Simulation summary

Crystal & Space group & System & experiment & Method & Remark & Result \\
\hline
La2Ni2O5 & P42/m & - & - & PBEsol & - & theoretical lowest direct bandgap 0.778 eV \\
Br₂ClCs₃ & P3̄m1, trigonal & (101̄0) face, 17.4 Å thick & - & r2SCAN+SOC & doubtful: it includes the strain energy of another functional's geometry & surface energy 0.2 J m⁻² \\
MoS₈Ta₂W & P6̄m2, hexagonal & Sb_S center (site 2 of 4), 12.5% Sb substitution & - & r2SCAN+D3(BJ) & - & lattice parameter a 3.248 Å; unit-cell edge length c 25.26 Å; mean dopant-site bond length (CN = 3) 2.892 Å; change in average atomic volume 2.906 % \\
BaCaOSb₂Sr₂ & I4mm, tetragonal & - & - & rSCAN & - & atomic volume 31 Å³/atom \\
Bi₄O₁₁Ta₂ & P1̄, triclinic & Ge_Ta center (site 2 of 2), 1 in every 4 substituted & - & HSE06 & - & lattice parameter a 6.540 Å; b 7.578 Å; unit-cell edge length c 9.856 Å; mean dopant-site bond length (CN = 6) 1.919 Å; change in average atomic volume -3.700 % \\
BSe & P3̄m1, trigonal & ultrathin sheet, 1 monolayer & - & LDA+SOC & - & theoretical E_g 2.8 eV \\
Cu₂GeS₃ & Cmc2₁, orthorhombic & (110) face, 11.1 Å thick & - & HISS & - & ionization energy 6.3 eV \\
alpha-KLuO₈W₂ & - & neutral Kᵢ center, calculated in a cell of 24 atoms & - & HSE06 & doubtful: the run may have ended in a false, metastable or unconverged electronic or spin state & theoretical largest spacing between adjacent energy levels near the Fermi level 4.029 eV; theoretical E_gap (HOMO-LUMO) 0.000 eV \\
HfTeSCl2 & Cm & - & - & r2SCAN & - & effective mass of electrons 0.46 m₀ \\
double perovskite FeO₆ReSr₂ & I4/m, tetragonal & (100) face, 5.5 Å thick & - & r2SCAN+rVV10 & - & electron affinity (EA) 3.3 eV \\
AgInSr₆ & C2/m, monoclinic & neutral In_Sr center (13-fold site), 32-atom cell, μ_i = μ_i(pure element) & - & HSE06 & doubtful: it includes the strain energy of another functional's geometry & defect formation energy 0.3 eV \\
monoclinic Ag₂CO₃ & - & - & band gap = 2.5 eV (monoclinic) & r2SCAN0 & - & theoretical largest spacing between adjacent energy levels near the Fermi level 3.046 eV; theoretical E_gap (HOMO-LUMO) 3.046 eV \\
Hf12Co3Pt & Fm-3 & - & - & MACE-MPA-0 (machine-learned potential) & doubtful: the cell and its end members may not have kept one structure & Hf₃Pt–Hf₃Co mixing energy (Pm3̄n endmembers as reference) -8.261 meV per atom \\
TaNb2VC2 & P3m1 & (11-20) surface, 6.1 Å film & - & MACE-MPA-0 (machine-learned potential) & - & surface energy 2.8 J m⁻² \\
CoI₃ & R3̄, rhombohedral & ultrathin sheet, 1 monolayer & - & rVV10 & - & ionization energy 5.6 eV \\
Cu₅Rh₂ & P1̄, triclinic & neutral V_Cu center (next to 9 Cu and 3 Rh), calculated in a cell of 28 atoms & - & HSE06 & - & density of states within about 0.4 eV of the Fermi energy 0.537 states/eV per atom \\
La₂Mg & Cmcm, orthorhombic & - & - & vdW-DF & doubtful: it includes the strain energy of another functional's geometry & enthalpy of formation -0.1 eV/atom \\
Al₂InN₃ & R3, rhombohedral & neutral V_N center (site 4 of 4), calculated in a cell of 24 atoms & - & r2SCAN+D4 & doubtful: the moment doesn't fit the electron count, so bands are partly filled on this k-mesh & net spin magnetisation per cell 0.886 μ_B; largest local magnetic moment (spin contribution) 0.063 μ_B \\
Cl₂IK₃ & P3̄m1, trigonal & (112̄0) face, 6.9 Å thick & - & HSE06 & - & ionization energy 5.8 eV \\
NiO₆PtSr₂ & R3̄, rhombohedral & - & - & r2SCAN & - & lattice parameter a 5.563 Å; unit-cell edge length c 13.07 Å \\
BaMg6Al2 & P4/mmm & Sn substituting for Mg (12-fold site), 1 in 48 & - & HSE06 & - & density of states within about 0.4 eV of the Fermi energy 0.367 states/eV per atom \\
CHf₄N₄Zr & I4mm, tetragonal & S_N center (site 1 of 4), 1 in every 20 substituted & - & PBEsol & - & substitutional energy 2.5 eV \\
Ir₅Ta₃ & Pbam, orthorhombic & - & - & LAK & doubtful: it includes the strain energy of another functional's geometry & enthalpy of formation -0.7 eV/atom \\
Cd₂PbSe₄Zn & Cm, monoclinic & - & - & LDA & doubtful: it includes the strain energy of another functional's geometry & enthalpy of formation -0.4 eV/atom \\
GeO₈TiZr₂ & C222, orthorhombic & neutral V_Zr center, 48-atom cell, μ_i = μ_i(pure element) & - & mBEEF & doubtful: it includes the strain energy of another functional's geometry & defect formation energy 15.9 eV \\
Al₃Hf₃PdRh₂ & P31m, trigonal & neutral Al_Rh center, calculated in a cell of 27 atoms & - & PBEsol & - & density of states within about 0.4 eV of the Fermi energy 0.431 states/eV per atom \\
AlAu₂GaGe₂Se₈ & C2, monoclinic & - & - & HSE06 & - & atomic volume 25 Å³/atom \\
In5Ga2P4As3 & Cm & Cd substituting for In (site 5 of 5), 1 in 10 & - & HSE06 & - & theoretical largest spacing between adjacent energy levels near the Fermi level 0.931 eV; theoretical E_gap (HOMO-LUMO) 0.000 eV \\
Al₂CNTa₄ & P3̄m1, trigonal & (112̄0) face, 7.5 Å thick & - & r2SCAN+SOC & - & work function Φ 3.8 eV \\
FeLa₂LiO₆ & R3̄, rhombohedral & Cu_Fe center, 1 in every 4 substituted & - & r2SCAN & not the ground state & lattice parameter a 5.445 Å; unit-cell edge length c 13.09 Å; mean dopant-site bond length (CN = 6) 1.854 Å; change in average atomic volume -0.109 % \\
Ba₃In₂Pd₇ & C2/m, monoclinic & Tl_In center, 1 in every 6 substituted & - & HSE06 & doubtful: it includes the strain energy of another functional's geometry & substitutional energy 0.7 eV \\
MoNi₂ & Cmcm, orthorhombic & (001) face, 8.3 Å thick & - & SevenNet-0 (machine-learned potential) & - & surface energy 2.0 J m⁻² \\